DFT results

r2SCAN+rVV10 run on clean InP(001)-2×4 with mixed dimers, reaction Si2H6(g) → SiH3* + SiH3* (dissociative adsorption; SiH3 goes to the P atom and SiH3 to the In atom) at the two atoms of one dimer (bare In and bare P), 2.77 nm² cell (remark: the path's product lies well above the lowest) finished: difference in zero-point energy between the product and the separated reactants (product minus reactants) = -0.02 eV
r2SCAN+rVV10 run on Al-adatom (2 × 2) structure of the clean AlN(0001) surface, reaction AsH3(g) → AsH2* + H* (dissociative adsorption; AsH2 goes to the Al rest atom and H to the Al adatom) at an adatom and the nearest rest atom (bare Al and bare Al), calculated in a cell of 1.00 square nanometers (remark: one fragment hasn't reached its own site; other bonds change too) finished: ZPE(product) − ZPE(separated reactants) = 0.06 eV
r2SCAN+rVV10 run on five-coordinate site of α-AlF3(01-12), ligand transfer F* + SOCl2 → Cl* + SOFCl, which hands Cl to a top Al atom (originally bonded to 5 F), simulation cell with a 1.92 nm² cross-section parallel to the surface (remark: the ligand ends on another atom) finished: ZPVE correction to ΔE_rxn (separated products relative to separated reactants) = 0.00 eV
r2SCAN+rVV10 run on (101)-oriented alpha-cristobalite SiO2 with a silanol number of 4.9 OH/nm2 (all single silanols), reaction O-H* + In(NMe2)3 → O-In(NMe2)2* + HNMe2 (first ligand exchange), calculated in a cell of 1.63 square nanometers (remark: other bonds change too) finished: ZPE contribution to ΔE_rxn (separated products relative to separated reactants) = 0.04 eV
r2SCAN+rVV10 run on Si(100)-(2×1) surface with every surface dimer terminated by one F per atom, etch step (*Ge)(*Si)(*SiF)SiF + F(g) → (*Si)(*SiF)SiF2 + *Ge• (F• breaking the Si-Ge back bond, from the Si side; Ge in place of one of the site's Si neighbours), simulation cell with a 1.18 nm² cross-section parallel to the surface (remark: its electronic state is in doubt) finished: reaction ZPE change, ΔZPE_rxn (product minus separated reactants) = 0.06 eV
r2SCAN+rVV10 run on pristine Nb(110) surface, reaction H2 → H* + H* (dissociative adsorption), cell cross-section 1.23 nm² parallel to the surface finished: difference in zero-point energy between the product and the separated reactants (product minus reactants) = 0.09 eV
r2SCAN+rVV10 run on a-Si2N2O (1.7 NH2 nm⁻², 3.4 OH nm⁻², 3.4 NH nm⁻²), etch step (*NH)(*O)SiF2 + HF(g) + H2O(g) → (*NH)SiF3 + *OH + H2O(g) (HF breaking the Si-O back bond, with H2O as the proton's relay; once the site has reacted with 1 HF), at the Si coordinated before reaction to two F (1.58, 1.60 Å), one O (1.62 Å) and one N (1.68 Å), the 1.62 Å bond breaking, 1.18 nm² cell (remark: its edge-sharing tetrahedra may be unusually reactive; one patch of a glass that a learned potential made; one site of one small amorphous model; the surface is metastable, as it has a lower form) finished: ΔE_ZPE (separated reactants → separated products) = 0.09 eV
r2SCAN+rVV10 run on glassy CaMgSi2O6, reaction Si-O + NH3 → Si-NH2 + H-O of one molecule with one Si-O bond, at one 1.62 Å bond picked for a low transition state, with the attacked Si bonded to 4 O, and the leaving O to 1 Si, 2 Mg and 1 Ca at angles of 77°, 96° and 147° to the bond (remark: a learned potential made the glass; other bonds change too; the attacked bond doesn't fully break) finished: ZPE(products) − ZPE(free reactant molecule) − ZPE(empty glass) = 0.14 eV
r2SCAN+rVV10 run on glassy MgSiO3, reaction Si-O + HCl → Si-Cl + H-O of one molecule with one Si-O bond, for cleavage of one typical Si–O bond of length 1.73 Å, Si center bound to 4 O, departing O bound to 2 Si and 1 Mg, angles at O of 120° and 132° to the bond (remark: a learned potential made the glass; other bonds change too; the molecule falls apart with no barrier) finished: ZPE(products) − ZPE(free reactant molecule) − ZPE(empty glass) = 0.16 eV
r2SCAN+rVV10 run on glassy GeSe, reaction Ge-Ge + HCl → Ge-Cl + H-Ge of one molecule with one Ge-Ge bond, one bond, 2.6 Å, low-TS site, attacked Ge: 3 Se, 1 Ge, leaving Ge: 2 Se, 1 Ge, at 92° and 93° to the bond (remark: a learned potential made the glass; the attacked bond doesn't fully break) finished: ZPE(products) − ZPE(free reactant molecule) − ZPE(empty glass) = 0.05 eV
r2SCAN+rVV10 run on H-terminated Ge(111) (one H per surface Ge atom), etch step (*Ge)GeH2Cl → *GeH + GeHCl(g) (GeHCl leaving), computational cell spanning 1.25 nm² in the surface plane finished: ZPE correction to the reaction energy, separated products = -0.09 eV
r2SCAN+rVV10 run on NH2/NH-terminated a-Si3N4 (4.3 NH2 nm⁻², 4.3 NH nm⁻²), etch step (*N)2(*NH)Si(NH2) + HF(g) → (*N)(*NH)SiF(NH2) + *NH (HF breaking the Si-N back bond (to *N), with a neighbouring group of the surface as the proton's relay), reaction site: Si, initial bonds to N: 1.71, 1.71, 1.81 and 1.85 Å, bond broken: 1.85 Å, cell area: 1.16 nm² (remark: its edge-sharing tetrahedra may be unusually reactive; one patch of a glass that a learned potential made; one site of one small amorphous model; the surface is metastable, as it has a lower form) finished: ΔE_ZPE for forming the product from the separated reactants = 0.13 eV